{"formula": "Sn2Au8Pd", "sg": "Immm", "xc": "r²SCAN", "palladium 4d density of states at the Fermi energy per eV per palladium atom": 0.34, "gold 5d density of states at the Fermi energy per eV per gold atom": 0.11, "tin 5s density of states at the Fermi energy per eV per tin atom": 0.10, "tin 5p density of states at the Fermi energy per eV per tin atom": 0.48}
{"formula": "Ag3CeI8", "sg": "R-3m", "xc": "r²SCAN+rVV10", "silver 4d density of states at the Fermi energy per eV per silver atom": 0.59, "cerium 5d density of states at the Fermi energy per eV per cerium atom": 0.16, "cerium 4f density of states at the Fermi energy per eV per cerium atom": 0.47, "iodine 5p density of states at the Fermi energy per eV per iodine atom": 0.81}
{"formula": "La8As3P4", "sg": "C2/m", "xc": "r²SCAN+rVV10", "lanthanum 5d density of states at the Fermi energy per eV per lanthanum atom": 0.59, "lanthanum 4f density of states at the Fermi energy per eV per lanthanum atom": 0.043, "arsenic 4s density of states at the Fermi energy per eV per arsenic atom": 0.002, "arsenic 4p density of states at the Fermi energy per eV per arsenic atom": 0.072, "phosphorus 3p density of states at the Fermi energy per eV per phosphorus atom": 0.053}
{"formula": "Ga2Pd9Sb", "sg": "P4/mmm", "xc": "r²SCAN", "palladium 4d density of states at the Fermi energy per eV per palladium atom": 0.71, "gallium 4s density of states at the Fermi energy per eV per gallium atom": 0.18, "gallium 4p density of states at the Fermi energy per eV per gallium atom": 0.17, "antimony 5s density of states at the Fermi energy per eV per antimony atom": 0.033, "antimony 5p density of states at the Fermi energy per eV per antimony atom": 0.23}
{"formula": "Ni4CaC", "sg": "P6/mmm", "xc": "r²SCAN", "calcium 3d density of states at the Fermi energy per eV per calcium atom": 0.14, "nickel 3d density of states at the Fermi energy per eV per nickel atom": 0.68, "carbon 2p density of states at the Fermi energy per eV per carbon atom": 0.35}
{"formula": "AlIr3Y3", "sg": "Cmcm", "xc": "r²SCAN", "yttrium 4d density of states at the Fermi energy per eV per yttrium atom": 0.55, "iridium 5d density of states at the Fermi energy per eV per iridium atom": 0.36, "aluminum 3p density of states at the Fermi energy per eV per aluminum atom": 0.29}
{"formula": "InScLa2", "sg": "P21/m", "xc": "r²SCAN", "lanthanum 5d density of states at the Fermi energy per eV per lanthanum atom": 0.73, "lanthanum 4f density of states at the Fermi energy per eV per lanthanum atom": 0.085, "scandium 3d density of states at the Fermi energy per eV per scandium atom": 0.79, "indium 5s density of states at the Fermi energy per eV per indium atom": 0.023, "indium 5p density of states at the Fermi energy per eV per indium atom": 0.36}
{"formula": "InPd3Mn2", "sg": "Cmmm", "xc": "r²SCAN", "manganese 3d density of states at the Fermi energy per eV per manganese atom": 0.19, "palladium 4d density of states at the Fermi energy per eV per palladium atom": 0.14, "indium 5s density of states at the Fermi energy per eV per indium atom": 0.074, "indium 5p density of states at the Fermi energy per eV per indium atom": 0.39}
{"formula": "V5Ti", "sg": "Cmmm", "xc": "r²SCAN", "titanium 3d density of states at the Fermi energy per eV per titanium atom": 1.03, "vanadium 3d density of states at the Fermi energy per eV per vanadium atom": 1.20}
{"formula": "YAsSe", "sg": "I4/mmm", "xc": "r²SCAN", "yttrium 4d density of states at the Fermi energy per eV per yttrium atom": 0.036, "arsenic 4s density of states at the Fermi energy per eV per arsenic atom": 0.025, "arsenic 4p density of states at the Fermi energy per eV per arsenic atom": 0.20, "selenium 4p density of states at the Fermi energy per eV per selenium atom": 0.096}
{"formula": "Ga2Nb5Ge", "sg": "I4/mcm", "xc": "r²SCAN", "niobium 4d density of states at the Fermi energy per eV per niobium atom": 0.98, "gallium 4s density of states at the Fermi energy per eV per gallium atom": 0.025, "gallium 4p density of states at the Fermi energy per eV per gallium atom": 0.20, "germanium 4s density of states at the Fermi energy per eV per germanium atom": 0.013, "germanium 4p density of states at the Fermi energy per eV per germanium atom": 0.14}
{"formula": "Ce3Al2I2", "sg": "C2/m", "xc": "r²SCAN+rVV10", "cerium 5d density of states at the Fermi energy per eV per cerium atom": 0.70, "cerium 4f density of states at the Fermi energy per eV per cerium atom": 0.40, "aluminum 3p density of states at the Fermi energy per eV per aluminum atom": 0.15, "iodine 5p density of states at the Fermi energy per eV per iodine atom": 0.031}